Simulation summary

[r²SCAN+rVV10] triclinic C12H19N3O2 (P-1): B0 = 12 GPa
[r²SCAN] Zr4GaGe3 (Pm): B0 = 130 GPa
[r²SCAN] tetragonal AlCr4Nb5 (P4/mmm): B0 = 179 GPa
[r²SCAN] monoclinic Ba7Pd4Pt (Cm): B0 = 26 GPa
[r²SCAN] tetragonal CSc2SnZr (P4/mmm): B0 = 119 GPa
[r²SCAN] Sc6Al2ON (Fm-3m): B0 = 112 GPa
[r²SCAN] YAuSnS3 (Cmcm): B0 = 48 GPa
[r²SCAN] tetragonal Pd4Pt4Ta (I4/mmm): B0 = 231 GPa
[r²SCAN] Sc4SbSe2S (P2/m): B0 = 84 GPa
[r²SCAN+rVV10] trigonal Cl6GeTlY (P312): B0 = 20 GPa
[r²SCAN] In2AlF9 (P321): B0 = 61 GPa
[r²SCAN] tetragonal GaMnTi2 (P4/mmm): B0 = 103 GPa
[r²SCAN+U] triclinic CuFeLaO6 (P1): B0 = 71 GPa
[r²SCAN] BaRh12B6 (R-3m): B0 = 215 GPa
[r²SCAN] tetragonal FeMg2Rh4Zr (P4/mmm): B0 = 167 GPa
[r²SCAN] hexagonal Fe6Ge6Ti (P6/mmm): B0 = 142 GPa